First-principles data

[DFT (r2SCAN)] cubic CuIn4 (Pm-3m, No. 221): density = 6.654 g/cm³, mean distance to the nearest neighbour = 2.746 Å, lattice constant a = 5.072 Å, mean distance from the Cu site to its 6 nearest neighbours = 2.536 Å
[hybrid DFT (HSE06)] BeO (P42/mnm): calculated band gap = 9.10 eV; vs experimental value: BeO (wurtzite, P63mc): band gap 10.5 eV (approximate value)
[DFT (r2SCAN)] tetragonal BaIn3Mg (I-4m2, No. 119), +1% biaxial strain in the (001) plane, other dimensions held: lowest optical phonon at the zone centre (negative if imaginary) = 46.02 cm⁻¹
[HISS] tetragonal AlFe2 (I4/mcm, No. 140): volume = 14.1 Å³ per atom
[GW (G0W0 from r2SCAN)] monoclinic ClSbTe (C2/m, No. 12): calculated band gap = 0.96 eV
[hybrid DFT (HSE06)] orthorhombic C6PbSi5 (Pmm2, No. 25): calculated smallest direct gap = 1.551 eV, hole mass (harmonic mean over directions) = 0.654 m_e
[DFT-PBEsol] trigonal HgSTe3Zn3 (P3m1, No. 156), +2.4% biaxial strain in the (10-10) plane: energy relative to the unstrained cell = 8.133 meV/atom, mean in-plane stress, positive in tension = 2.004 GPa
[WC] tetragonal N3Ru2Zr (P4/mmm, No. 123): density of states within about 0.4 eV of the Fermi level = 0.930 states/eV per atom, spin polarisation near the Fermi level = -3.94 %, largest spin moment on one atom = 0.527 μB